Computed values

- TaVC2 (P4/mmm), (110) surface, 6.5 Å film: r2SCAN meta-GGA work function 3.69 eV
- rutile vanadium dioxide, (100) surface, 9.2 Å film: DFT (PBE) work function 5.82 eV; vs experiment: VO2 (P21/c): work function = 4.81 eV
- Li5In4 (P-3m1), (11-20) surface, 7.1 Å film: DFT (PBEsol) work function 3.96 eV
- TiS2 (P-3m1), sheet, 2 layers: r2SCAN meta-GGA work function 5.89 eV